Formula  Case  Functional  Remark  Change in adsorbate binding energy from the clean surface (positive = weakened, negative = strengthened) [eV]
RuO4 on CH3/Ru(0001) at a precoverage of 5.9 CH3/nm²  lateral cell area: 1.02 nm²  r2SCAN+rVV10//rev-vdW-DF2  the same calculation in rev-vdW-DF2 missed its lab check on clean surfaces; an adsorbed state may be short-lived; it may split as it lands; a ligand has nearly left the adsorbed molecule  1.03
NH2 on the (111) face of rhodium precovered by N,N′-dimethylacetamidinate at 2.5 per nm²  1.57 nm² cell, Me-amd: N,N'-dimethylacetamidinate  optB88-vdW//rev-vdW-DF2  the same calculation in rev-vdW-DF2 missed its lab check on clean surfaces; the clean surface's cell may differ in width  0.12